Calculated properties

1. clean Ru(0001) surface, reaction Hf(NMe2)4 → C8H23HfN4* + H* (by C-H scission; Hf(NMe2)4 = tetrakis(dimethylamido)hafnium) at a full inhibitor layer of acetylacetone (enol) (bound by Hacac → C5H7O2* + ½ H2; 2.5 per nm²), 1.57 nm² periodic slab model: optB88-vdW//r²SCAN+rVV10 (remark: not checked against measurements; the inhibitors move aside, over an unknown barrier) transition-state energy relative to the separated reactants 0.03 eV, barrier height measured from the adsorbed state 1.20 eV, ETS(inhibited) − ETS(uninhibited), each at its best site 2.76 eV, reaction energy from the separated reactants to the adsorbed products -0.86 eV
2. monoclinic (P21/c) Hf0.5Zr0.5O2 with Y on 6.25% of the cation sites and compensating vacancies on 1.56% of the O sites, clamped to the polar phase's (001) plane at +2% biaxial strain, in its own lowest orientation, one quasi-random Hf15Zr15Y2O63 cell: HSE06 on r²SCAN+rVV10 geometries (remark: not checked against measurements) E_HOMO − E_HOMO(polar Pca2_1 film), anion-aligned 0.10 eV, CBM position referenced to the CBM of the polar Pca21 film, using anion alignment 0.44 eV
3. amorphous InGaZnO4 (cooled at 270 K/ps), O atom (bonded to 1 In, 1 Ga and 1 Zn; to 2 In, 1 Ga and 1 Zn without the defect; 3.15 Å from the defect) at an O vacancy (charge 0; the missing O was bonded to 1 In, 1 Ga and 1 Zn; nearest metals Zn at 1.3 Å, Ga at 2.0 Å, In at 2.4 Å, Ga at 3.2 Å and Ga at 3.5 Å): r²SCAN (remark: such values missed their lab check; a learned potential made the glass) C_Q(¹⁷O) 5.66 MHz, ηQ 0.13
4. amorphous SiO2 with 4.1 OH per nm², adsorbed product of the step O-H* + O-Si(OEt)3* → (O)2Si(OEt)2* + EtOH (earlier: Si(OEt)4 binds at O-H and loses OEt as EtOH), coverage 0.69 per nm²: r²SCAN on r²SCAN+rVV10 geometries (remark: one small patch, and a learned potential made the glass; the surface is metastable, as it has a lower form; the product may have lower forms) ΔVL on adsorption with respect to the adsorbate-free substrate -0.38 eV
5. an adlayer of CN on Si-terminated PtSi(011) (axes b < a < c), 1.58 nm² cell: RPBE//rev-vdW-DF2 (remark: not checked against measurements) average formation energy ΔE_form per adsorbed species at 0.6 adsorbates/nm², with gaseous CH₄, NH₃ and H₂ as references 2.49 eV, average formation energy ΔE_form per adsorbed species at 2.5 adsorbates/nm², with gaseous CH₄, NH₃ and H₂ as references 2.56 eV, average formation energy ΔE_form per adsorbed species at 5.1 adsorbates/nm², with gaseous CH₄, NH₃ and H₂ as references 2.64 eV, average formation energy ΔE_form per adsorbed species at 10.1 adsorbates/nm², with gaseous CH₄, NH₃ and H₂ as references 3.38 eV
6. (110) face of molybdenum with a half monolayer of atomic oxygen adsorbed in threefold hollow positions (2×1 periodicity), reaction Hf(NMe2)4 → Hf(NMe2)3* + NMe2* (Hf(NMe2)4 = tetrakis(dimethylamido)hafnium), 1.12 nm² periodic slab model: RPBE//r²SCAN+rVV10 (remark: not checked against measurements) reaction energy from the separated reactants to the adsorbed products 0.56 eV
7. gas-phase dissociative ionization e⁻ + PhCN → C7H4N⁺ (SMILES N#Cc1[c]cccc1) + H + 2 e⁻, parent molecule: benzonitrile: CCSD(T)//ωB97X-D3(BJ) thermodynamic threshold (T = 0 K) 13.91 eV
8. SiC (space group P6₃mc), (0001) double Shockley stacking fault (6,2), 4H, Zhdanov symbol counted toward the Si-face, out-of-plane strain ε⊥ = +3% (tensile), enthalpy at the corresponding fixed stress: r²SCAN (remark: not checked against measurements) fault energy per unit area 22.8 mJ/m²